1. formation of the LuO⁺/F⁻ ion pair in electron collisions with free LuOF molecules: CCSD(T)//ωB97X-D3(BJ) (remark: not checked against measurements) thermochemical onset at 0 K 9.06 eV
2. gas-phase dissociative electron attachment e⁻ + SiI(NMe2)3 → SiI(NMe2)2 + NMe2⁻: PBE0-D3(BJ)//ωB97X-D3(BJ) (remark: not checked against measurements) thermochemical onset at 0 K 3.47 eV